[r²SCAN] zirconia (#137), [100]–[001] shear strain: +3%: average nearest-neighbor distance ⟨dNN⟩ = 2.073 Å, shortest O–X distance (X in the first shell) = 2.072 Å, maximum first-shell bond length around oxygen = 2.080 Å
[PBEsol] ZnCoP2O7 (#1): average nearest-neighbor distance ⟨dNN⟩ = 1.606 Å, average nearest-neighbor distance at the 5-coordinate Co site = 2.027 Å
[r²SCAN] La2Ru4ZnSn3 (#115), keeping the La2Ru4ZnGe3 lattice: average nearest-neighbor distance ⟨dNN⟩ = 2.624 Å, mean distance between the Sn site and its first-shell neighbors = 2.500 Å
[r²SCAN] Ga2S5 (I4/m) (remark: doubtful: two programs disagree under PBEsol): average nearest-neighbor distance ⟨dNN⟩ = 2.318 Å
[HSE06] silver phosphate (#164), +1% strain along [11-20], no Poisson relaxation: average nearest-neighbor distance ⟨dNN⟩ = 1.817 Å, shortest Ag–X distance (X in the first shell) = 2.267 Å, maximum first-shell bond length around silver = 2.683 Å
[r²SCAN] In4GaP4As (#44), keeping the In4GaP4Sb lattice: average nearest-neighbor distance ⟨dNN⟩ = 2.557 Å, average nearest-neighbor distance at the 4-coordinate As site = 2.646 Å
[r²SCAN] RuIr (P4/nmm), on the lattice of RuNi: average nearest-neighbor distance ⟨dNN⟩ = 2.541 Å, average nearest-neighbor distance at the 12-coordinate Ir site = 2.588 Å
[HSE06] FrInTe2 (#194), keeping the FrLuTe2 lattice: average nearest-neighbor distance ⟨dNN⟩ = 3.254 Å, average nearest-neighbor distance at the 6-coordinate In site = 3.039 Å
[r²SCAN] Pd3Al (#194), keeping the Ag3Al lattice: average nearest-neighbor distance ⟨dNN⟩ = 2.834 Å, average nearest-neighbor distance at the 12-coordinate Pd site = 2.869 Å
[r²SCAN] wurtzite beryllium selenide, ε_biax = +3% in the (11-20) plane, all other strains zero: average nearest-neighbor distance ⟨dNN⟩ = 2.266 Å, shortest Se–X distance (X in the first shell) = 2.266 Å, maximum first-shell bond length around selenium = 2.311 Å
[r²SCAN] Ru2Cu (#139), keeping the Ru2Pt lattice: average nearest-neighbor distance ⟨dNN⟩ = 2.630 Å, average nearest-neighbor distance at the 12-coordinate Cu site = 2.755 Å
[r²SCAN] TiPd4 (#87), keeping the TiCu4 lattice: average nearest-neighbor distance ⟨dNN⟩ = 2.580 Å, average nearest-neighbor distance at the 12-coordinate Pd site = 2.593 Å